DFT results

crystal & symmetry & theory & volume [Å³/atom] \\
\hline
CeGa & #63 & PBEsol & 24.1 \\
Al4Co5 & #139 & MACE-MPA-0 (machine-learned potential) & 11.8 \\